Calculations on (dimethylamino)dimethyl(3,3,3-trifluoropropyl)silane adsorbed on bare Cu(111) (0.88 nm² cell) with RPBE//r2SCAN+rVV10 (remark: not checked against measurements; crowded by its periodic images) yield a molecular adsorption energy (negative if bound) of 1.01 eV. Calculations on the gas-phase reaction HfF4 + H2O → HfF3(OH) + HF with PBE0-D3(BJ) (remark: not checked against measurements; the saddle lies below the separated products; the barrier from the reactants' complex may be much higher) yield a HTS − ΣH(separated reactants) at 298 K, one step of 1.1 kJ mol⁻¹ and an entropy of the transition state relative to the separated reactants at 298 K and 1 bar, single step of -129 J/(mol K).